Simulation summary

PET-OMat-S (machine-learned potential) predicts that the (001) surface of Mo2CoS4 [C2/m] (10.8 Å film) has a surface energy per unit area of 1.6 J m⁻².